Calculated properties

Q: What does HSE06 give for a substitutional magnesium impurity at the silicon site next to an interstitial lithium atom (Mg_Si–Liᵢ) in quartz (SiO₂) in P3₂21 (N↑ − N↓ equivalent to 2 μB at q = +1 and 1 μB at q = 0) (remark: the spin is unsure; such energies were too low in their lab check)?
A: The photon energy of vertical emission on electron capture at charge +1, if radiative is 5.55 eV, the vertical optical ionization energy, electron to the conduction band, initial charge state 0 is 7.80 eV and the vertical optical transition energy for hole ionization at q = +1 is 2.27 eV.

Q: What does DD-r2SCAN give for a substitutional sodium impurity at the gallium site (NaGa) in monoclinic Ga₂O₃ (Ga site, CN = 6 (O), d_avg = 2.00 Å, M = 1 μB (q = +1), 0 μB (q = 0)) (remark: the host also self-traps holes; such values missed their lab check)?
A: The photon energy of vertical emission on hole capture at charge 0, if radiative is 0.43 eV and the vertical optical transition energy for hole ionization at q = +1 is 3.16 eV.

Task: estimate the DD-r2SCAN result for a carbon antisite on the silicon site next to a substitutional chlorine impurity at the carbon site (CSi–ClC) in 4H-SiC (at the h site of C and the k site of Si, spin moment 0 μB in charge state +1 and 1 μB in charge state 0) (remark: such values missed their lab check).
Answer: photon energy of vertical emission on electron capture at charge +1, if radiative 0.15 eV, vertical optical ionization energy, electron to the conduction band, initial charge state 0 1.57 eV, photon energy of vertical emission on hole capture at charge 0, if radiative 1.93 eV and vertical optical transition energy for hole ionization at q = +1 3.36 eV

Q: What does DD-r2SCAN give for Pd on Ga's site in CuAu-I ordered InGaAs2 in P-4m2 (net spin 0 μB at charge +1 and 1 μB at charge 0) (remark: such values missed their lab check)?
A: The photon energy of vertical emission on electron capture at charge +1, if radiative is 0.50 eV, the vertical optical ionization energy, electron to the conduction band, initial charge state 0 is 0.59 eV, the photon energy of vertical emission on hole capture at charge 0, if radiative is 0.06 eV and the vertical optical transition energy for hole ionization at q = +1 is 0.15 eV.

Q: What does DD-r2SCAN give for a substitutional vanadium impurity at the tin site in rutile SnO₂ (N↑ − N↓ equivalent to 1 μB at q = +2 and 0 μB at q = +1) (remark: such values missed their lab check)?
A: The photon energy of vertical emission on electron capture at charge +2, if radiative is 1.79 eV and the vertical optical transition energy for hole ionization at q = +2 is 2.19 eV.

Task: estimate the r²SCAN result for Hf on Si's site next to a vacancy of N in beta-Si3N4 in P63/m (on the N site with 3 Si neighbours at a mean 1.73 Å, net spin 0 μB at charge +3 and 1 μB at charge +2, in a metastable form at charge +2) (remark: one charge is never the lowest (negative U); one charge would lose its carrier to a band; such energies were too low in their lab check).
Answer: photon energy of vertical emission on electron capture at charge +3, if radiative 3.40 eV and vertical optical transition energy for hole ionization at q = +3 1.59 eV

Q: What does HISS give for a substitutional carbon impurity at the oxygen site (CO) in monoclinic ZrO₂ in P2₁/c (O site, CN = 3 (Zr), d_avg = 2.09 Å, M = 0 μB (q = +6), 1 μB (q = +5)) (remark: it has rearranged away from the named sites; one charge is never the lowest (negative U); an unsure charge correction; the host also self-traps holes; such values missed their lab check)?
A: The photon energy of vertical emission on hole capture at charge +5, if radiative is 1.21 eV and the vertical optical transition energy for hole ionization at q = +6 is 5.23 eV.

Task: estimate the r²SCAN result for Te on O's site in α-Al2O3 in R-3c (net spin 0 μB at charge +6 and 1 μB at charge +5) (remark: it has rearranged away from the named sites; the same atoms are lower as another defect; an unsure charge correction; such energies were too low in their lab check).
Answer: photon energy of vertical emission on electron capture at charge +6, if radiative 4.71 eV and vertical optical transition energy for hole ionization at q = +6 2.44 eV

Task: estimate the DD-r2SCAN result for a substitutional magnesium impurity at the titanium site (MgTi) in rutile (TiO₂) (overall spin moment 0 μB when the defect charge is 0, 1 μB when it is -1, metastable arrangement when it is -1) (remark: the same atoms are lower as another defect; one charge is never the lowest (negative U); depends on the cell's size; the host also self-traps holes; such values missed their lab check).
Answer: photon energy of vertical emission on hole capture at charge -1, if radiative 2.15 eV

Q: What does HISS give for a substitutional tin dopant next to an interstitial copper atom (Sn_Si–Cuᵢ) in diamond cubic Si (N↑ − N↓ equivalent to 0 μB at q = +1 and 1 μB at q = 0) (remark: depends on the cell's size; such values missed their lab check)?
A: The photon energy of vertical emission on electron capture at charge +1, if radiative is 0.06 eV, the vertical optical ionization energy, electron to the conduction band, initial charge state 0 is 0.08 eV, the photon energy of vertical emission on hole capture at charge 0, if radiative is 1.34 eV and the vertical optical transition energy for hole ionization at q = +1 is 1.36 eV.

Q: What does DD-r2SCAN give for a substitutional carbon impurity at the oxygen site (CO) in hexagonal La₂O₃ in P3̄m1 (overall spin moment 0 μB when the defect charge is +6, 1 μB when it is +5, metastable arrangement when it is +6) (remark: one charge is never the lowest (negative U); an unsure charge correction; the host also self-traps holes; such values missed their lab check)?
A: The photon energy of vertical emission on hole capture at charge +5, if radiative is 0.89 eV and the vertical optical transition energy for hole ionization at q = +6 is 4.87 eV.

Task: estimate the HSE06 result for an interstitial hydrogen atom (Hᵢ) in α-BeO (N↑ − N↓ equivalent to 1 μB at q = 0 and 0 μB at q = -1) (remark: one charge is never the lowest (negative U); such energies were too low in their lab check).
Answer: photon energy of vertical emission on electron capture at charge 0, if radiative 2.29 eV, vertical optical ionization energy, electron to the conduction band, initial charge state -1 7.23 eV, photon energy of vertical emission on hole capture at charge -1, if radiative 2.34 eV and vertical optical transition energy for hole ionization at q = 0 7.27 eV